Simulation summary

We ran r2SCAN+U+rVV10 on Br6 Fr2 Mo1 Na1 (Fm-3m) and found that its magnitude of the Br quadrupole coupling constant is 186 MHz and its Br NQR frequency ν_NQR (highest line) is 93.1 MHz.

When Bi1 Mn1 Pd6 (P4/mmm) is calculated with r2SCAN, the local magnetic moment on Mn is 4.24 μ_B.

When ordered NaSr0.5Ca0.5Cl3 (R3) is calculated with r2SCAN+rVV10, the cell volume per atom is 26.9 Å^3/atom.

When PrFe(CN)6·4H2O (Cmcm) is calculated with r2SCAN+rVV10, the average Bader volume of Pr is 17.0 Å3, the average Bader volume of Fe is 7.7 Å3, the average Bader volume of C is 10.9 Å3, the average Bader volume of O is 19.7 Å3, the average Bader volume of N is 20.9 Å3 and the average Bader volume of H is 2.2 Å3.

We ran r2SCAN+U shifted to the HSE06 gap on Na2BaU2O7 (I4/mmm) and found that its ordinary-ray index of refraction at a wavelength of 589 nm is 1.97 and its refractive index along the c axis at 589 nm is 2.01.

When YHfPt2 (P21/m) is calculated with r2SCAN, the N(E_F) with SOC is 0.42 per eV per atom and the cohesive energy including spin-orbit coupling is 6.30 eV atom⁻¹.

When Rh3 Sc1 Sn2 (P-3m1) is calculated with r2SCAN, the reflectivity for light of wavelength 450 nm is 42 %, the reflectivity for light of wavelength 550 nm is 44 %, the reflectivity for light of wavelength 633 nm is 42 % and the reflectivity for light of wavelength 650 nm is 42 %.

We ran r2SCAN+rVV10 on GeAs3 (R-3m) and found that its density of states at the Fermi level is 0.23 per eV per atom.

We ran r2SCAN+rVV10 on Cu1 Pu1 S1 Se2 Tl1 (P2_1/m) and found that its net magnetization is 0.00 μ_B/atom.

When C (P63/mmc) is calculated with r2SCAN+rVV10, the solar absorptivity of the opaque material is 73 %, the fraction of daylight transmitted by a 10-nm-thick film is 58 %, the hyperbolic spectral bandwidth Δ(ħω) is 0.00 eV and the avg. Im ε_inter for λ from 800 to 2500 nm is 10.

When ordered Hf1.5Ti0.5InC (P3m1) is calculated with r2SCAN, the In 5p electron count per atom (filled states) is 2.3, the band center ε_5p − E_F of occupied In states is -2.60 eV, the C 2p electron count per atom (filled states) is 3.3 and the band center ε_2p − E_F of occupied C states is -3.58 eV.

When O12 P3 Ti2 Zn1 (R-3c) is calculated with r2SCAN+U, the electron DOS effective mass is 12 m_0, the effective conduction band density of states (300 K) is 1e+21 per cm³, the spacing of the two lowest conduction bands in the spin channel of the CBM is 0.00 eV, the separation between the spin-up and spin-down conduction band minima is 1.21 eV, the hole effective mass is 6.3 m_0 and the m_h* (DOS) is 5.3 m_0.

When cadmium phosphate (P2_1/c) is calculated with r2SCAN, the hole effective mass at 6 degrees from the direction perpendicular to the ab plane is 1.2 m_0, the m_h* (∥ b) is 1.6 m_0 and the m_h* (6° from a) is 3.4 m_0.

We ran r2SCAN+rVV10 on Ce4AsTe3 (I4/mmm) and found that its calculated E_g (with SOC) is 0.00 eV.

When Co3 Fe1 La2 (Cm) is calculated with r2SCAN, the resistivity–mean free path product along the worst axis is 57.1 ×10⁻¹⁶ Ω m².

We ran r2SCAN on SrSn2 (R-3m) and found that its unscreened plasma frequency is 1.46 eV, its v_F,rms is 4.38 ×10⁵ m/s, its ρλ is 115 ×10⁻¹⁶ Ω m², its minimum plasma frequency is 1.28 eV, its largest intraband plasma frequency is 1.75 eV and its resistivity–mean free path product along the best axis is 88.7 ×10⁻¹⁶ Ω m².

We ran r2SCAN on ordered Hf0.25Ti0.75P (P3m1) and found that its average net Bader charge per Hf atom is 1.75 e, its average net Bader charge per Ti atom is 1.52 e and its average net Bader charge per P atom is -1.58 e.

We ran r2SCAN on CaTi2O4-type magnesium aluminate and found that its electron effective mass m_e* along the a direction is 0.36 m_0, its b-axis electron effective mass is 0.40 m_0 and its m_e*[001] is 0.41 m_0.

We ran r2SCAN on Er2Mn3Si5 (P4/mnc) and found that its unscreened plasma frequency is 1.71 eV, its v_F,rms is 2.07 ×10⁵ m/s, its ρλ is 38.9 ×10⁻¹⁶ Ω m², its minimum plasma frequency is 1.27 eV, its largest intraband plasma frequency is 2.35 eV and its resistivity–mean free path product along the best axis is 22.0 ×10⁻¹⁶ Ω m².

We ran r2SCAN on B1 Co1 N1 Sc1 (P4/nmm) and found that its Sc 3d electron count per atom (filled states) is 1.5, its band center ε_3d − E_F of occupied Sc states is -3.94 eV, its Co 3d electron count per atom (filled states) is 7.9, its band center ε_3d − E_F of occupied Co states is -2.14 eV, its B 2p electron count per atom (filled states) is 2.4 and its band center ε_2p − E_F of occupied B states is -4.68 eV.

We ran r2SCAN on SrCu2Zn (Pmmn) and found that its reflectivity for light of wavelength 450 nm is 60 %, its reflectivity for light of wavelength 550 nm is 70 %, its reflectivity for light of wavelength 633 nm is 74 % and its reflectivity for light of wavelength 650 nm is 74 %.

We ran r2SCAN+rVV10 on Pb1 Rb2 Se4 Zr1 (P2/m) and found that its energy above the convex hull is 15 meV/atom, its atomization energy per atom is 4.04 eV atom⁻¹, its calculated density is 5.42 g/cm³ and its DFT+SOC formation energy is -1.313 eV atom⁻¹.

When Au6 Pd1 Pt1 (P4/mmm) is calculated with r2SCAN, the avg. Im ε_inter for λ from 800 to 2500 nm is 14.

We ran r2SCAN on Ga2 Pt9 Ti1 (P4/mmm) and found that its resistivity–mean free path product along the worst axis is 15.2 ×10⁻¹⁶ Ω m².